Calculated properties

Q: What does PET-OMAD-S (machine-learned potential) give for the (110) face of tetragonal TiHfNbC3 in No. 107 (8.9 Å film)?
A: The γ_surf is 1.76 J/m^2.

Q: What does PBEsol give for the (11-20) face of trigonal ScPd2AgGa2 in No. 164 (8.8 Å film)?
A: The γ_surf is 1.42 J/m^2.

Task: estimate the MACE-MPA-0 (machine-learned potential) result for the (11-20) face of rhombohedral Sc4Pd2AuIn in No. 166 (4.7 Å film).
Answer: γ_surf 0.93 J/m^2

Task: estimate the LDA result for the (100) face of orthorhombic Nb3AsP2 in No. 43 (7.1 Å film) (remark: doubtful: it includes the strain energy of another functional's geometry).
Answer: γ_surf 2.52 J/m^2

Task: estimate the r²SCAN result for the (101) face of tetragonal Ti3Mo2Al in No. 123 (12.1 Å film).
Answer: γ_surf 2.48 J/m^2

Task: estimate the HSE06 result for the (100) face of tetragonal Cs2MoOCl5 in No. 107 (3.6 Å film).
Answer: γ_surf 0.11 J/m^2

Task: estimate the GAM result for the (100) face of tetragonal AuAl8 in No. 139 (8.5 Å film).
Answer: γ_surf 1.84 J/m^2

Task: estimate the MACE-MPA-0 (machine-learned potential) result for the (010) face of orthorhombic PdNi2B in No. 63 (8.3 Å film).
Answer: γ_surf 1.92 J/m^2

Q: What does r²SCAN give for the (010) face of monoclinic HgGeSe in No. 11 (7.9 Å film)?
A: The γ_surf is 0.23 J/m^2.

Task: estimate the HSEsol result for the (100) face of tetragonal ZrMo4 in No. 87 (7.2 Å film) (remark: doubtful: it includes the strain energy of another functional's geometry).
Answer: γ_surf 2.90 J/m^2

Task: estimate the HSE06 result for the (100) face of tetragonal PoGa2Se4 in No. 87 (11.3 Å film).
Answer: γ_surf 0.22 J/m^2

Task: estimate the optPBE-vdW result for the (100) face of tetragonal Ta3Ge2 in No. 127 (13.6 Å film) (remark: doubtful: it includes the strain energy of another functional's geometry).
Answer: γ_surf 1.98 J/m^2

Task: estimate the HSE06 result for the (100) face of tetragonal copper germanide in No. 139 (3.7 Å film) (remark: doubtful: it includes the strain energy of another functional's geometry).
Answer: γ_surf 1.12 J/m^2

Task: estimate the r²SCAN result for the (100) face of tetragonal AgCu7 in No. 139 (5.5 Å film).
Answer: γ_surf 1.58 J/m^2

Q: What does HSE06 give for the (10-11) face of ζ-V4C3 (12.5 Å film) (remark: doubtful: it includes the strain energy of another functional's geometry)?
A: The γ_surf is 3.65 J/m^2.

Q: What does HSE06 give for the (10-11) face of rhombohedral Pd2AuSn4 in No. 166 (3.7 Å film) (remark: doubtful: it includes the strain energy of another functional's geometry)?
A: The γ_surf is 0.66 J/m^2.

Task: estimate the WC result for the (100) face of orthorhombic W3MoC4 in No. 44 (5.8 Å film) (remark: doubtful: it includes the strain energy of another functional's geometry).
Answer: γ_surf 4.13 J/m^2

Q: What does HSE06 give for the (10-10) face of rhombohedral CaScBi2 in No. 166 (12.2 Å film) (remark: doubtful: it includes the strain energy of another functional's geometry)?
A: The γ_surf is 0.71 J/m^2.

Q: What does r²SCAN give for the (101) surface of Ir4Cu in I4/m (6.4 Å film)?
A: The γ_surf is 2.99 J/m^2.

Q: What does r²SCAN give for the (010) face of monoclinic PbCd2ZnSe4 in No. 8 (10.6 Å film)?
A: The γ_surf is 0.20 J/m^2.

Q: What does MEAM (force field) give for the (101) face of D1a WNi4 (9.0 Å film)?
A: The γ_surf is 2.03 J/m^2.

Q: What does MACE-MPA-0 (machine-learned potential) give for the (001) surface of Hf4TaN4 in I4/m (9.1 Å film)?
A: The γ_surf is 1.51 J/m^2.

Task: estimate the r²SCAN result for the (110) face of orthorhombic copper molybdate in No. 63 (9.6 Å film).
Answer: γ_surf 2.19 J/m^2

Q: What does HSE03 give for the (10-10) face of hexagonal Zr2TiAl3 in No. 194 (4.7 Å film) (remark: doubtful: it includes the strain energy of another functional's geometry)?
A: The γ_surf is 1.71 J/m^2.